Simulation summary

Formula  Case  Theory  Remark  Result
silicon (100) surface in the 2×1 reconstruction with one hydrogen atom bonded to each dimer atom  intact adsorbed TaCl5, adsorption density 0.85 nm⁻²  r2SCAN on r2SCAN+rVV10 geometries  -  adsorption-induced vacuum level shift ΔE<sub>vac</sub> (relative to the surface without adsorbate) 0.36 eV
wurtzite Al0.75Sc0.25N with La on 8.33% of the cation sites  (0001) film at -3% biaxial strain, one quasi-random Al32Sc12La4N48 cell  DFT-PBEsol  not checked against measurements  open-circuit LA velocity along c, v<sub>L</sub>^D 8.42 km s⁻¹
HCN adsorbed on Si-terminated PtSi(011) (axes b < a < c)  -  detailed balance with unit sticking on r2SCAN+rVV10//rev-vdW-DF2  the same calculation in rev-vdW-DF2 missed its lab check on binding energies  log10 of the rate constant for desorption in s⁻¹ at 200 °C 2.5; log10 of the rate constant for desorption in s⁻¹ at 300 °C 5.0; log10 of the rate constant for desorption in s⁻¹ at 400 °C 6.7
substitutional Ti at a top-layer Al site of the Al-terminated θ-CuAl<sub>2</sub>(001) surface  -  r2SCAN+rVV10 on rescaled rev-vdW-DF2 geometries  the same calculation in rev-vdW-DF2 missed its lab check on pure metals  substitution energy of Ti for Al relative to bulk Ti and bulk Al 0.16 eV; seg. energy (ref. like site at depth 4.7 Å, negative favors this site) 0.57 eV
tetragonal germania  vacancy–vacancy complex (v<sub>O</sub>–v<sub>Ge</sub>), charge -1, spin 1/2, about Cs symmetry, nucleus: Ge with 6 O at 1.75 to 1.99 Å, 4.3 Å from the atom with the most spin  DFT-HSE06  the isotropic part lacks core polarization  isotropic component of the germanium-73 hyperfine tensor 1.32 MHz; ⁷³Ge dipolar hyperfine constant T (A∥ = a<sub>iso</sub> + 2T) 0.01 MHz
reaction of the F⁻ anion with Si(OH)<sub>3</sub>–NHSi(CH<sub>3</sub>)<sub>3</sub> (model compound for SiCN) that cleaves the Si–N linkage in water  3 additional explicit water molecules, 1 M etchant, associative mechanism  LC-ωPBE-D3(BJ)/SMD//B3LYP-D4  this method missed its lab check  G(reactant complex) − G(separated reactants) at 25 °C 21.3 kJ/mol; free energy of intermediate 1 (adduct) at 25 °C with respect to the separated reactants 50.5 kJ/mol; relative free energy of the second transition structure (H transfer) at 25 °C, with the sum of the isolated reactants set to zero 73.3 kJ/mol; ΔG of the second intermediate vs. separated reactants (adduct, 25 °C) 57.2 kJ/mol; ΔG‡ for H transfer via TS3 measured from the separated reactants at 25 °C 56.6 kJ/mol; relative Gibbs energy of intermediate 3 (adduct, 25 °C, separated reactants = 0) 44.3 kJ/mol
the gas-phase dissociation ZnMe(SiCl3)⁺ → ZnMe⁺ + SiCl3  -  ωB97M-V//ωB97X-D3(BJ)  not checked against measurements  0 K dissociation energy 1.43 eV
one As atom replacing one Al atom 5.8 Å under the Al-terminated (100) face of RuAl  -  rev-vdW-DF2  this method missed its lab check on pure metals  reaction energy of As-for-Al substitution by AsH<sub>3</sub> gas, with 3/2 H<sub>2</sub>(g) and solid Al as by-products -0.20 eV
the gas-phase reaction AlEt2Cl + HF → AlEtFCl + C2H6  -  transition-state theory on CCSD(T)//PBE0-D3(BJ)  not checked against measurements; the reactants first form a complex; the barrier from the reactants' complex may be much higher  common logarithm of the pseudo-unimolecular rate constant in s⁻¹ at 200 °C with the co-reactant at 100 Pa 4.3; common logarithm of the pseudo-unimolecular rate constant in s⁻¹ at 300 °C with the co-reactant at 100 Pa 4.0; common logarithm of the pseudo-unimolecular rate constant in s⁻¹ at 400 °C with the co-reactant at 100 Pa 3.9
free pair of neutral cobalt and osmium atoms  lowest state found, impact parameter b = 0, vs. E<sub>cm</sub>  scalar-relativistic MP2  not checked against measurements; lacks spin-orbit coupling, which matters here; far from CCSD(T), as second order isn't enough  classical turning point at 10 eV 1.415 angstrom; classical turning point at 30 eV 1.264 angstrom
brookite TiO2 with 2 Y for Ti and 1 O vacancy in 16 formula units  lowest arrangement found, stress-free, space group P1  r2SCAN+rVV10  not checked against measurements; the brookite cell is partly reconstructed; the brookite cell's phonons weren't tested  shortest lattice parameter 5.222 angstrom; intermediate lattice parameter 5.536 angstrom; longest lattice parameter 9.504 angstrom; V<sub>f</sub>.u. 34.31 Å3; maximum displacement from an ideal lattice site 0.64 angstrom
reaction Ti(N(CH3)2)Cl* → TiCl* + N(CH3)2* on Si-terminated C54-TiSi2(111)  -  harmonic transition-state theory on r2SCAN+rVV10//rev-vdW-DF2  the same calculation in rev-vdW-DF2 missed its lab check on barriers  log₁₀ of the forward rate constant k<sub>f</sub> (s⁻¹) at 200 °C 10.7; log₁₀ of the forward rate constant k<sub>f</sub> (s⁻¹) at 300 °C 11.1; log₁₀ of the forward rate constant k<sub>f</sub> (s⁻¹) at 400 °C 11.3; lg(k<sub>rev</sub>/s⁻¹) at 300 °C, site-normalised, unit coverages 10.9